Computed values

Calculations on amorphous Si95Ti5 oxynitride with 12% N with a learned potential yield a density ρ of 2.355 g cm⁻³, an atomic number density ρ0 of 69.622 atoms/nm³ and an average cation coordination number of 4.014.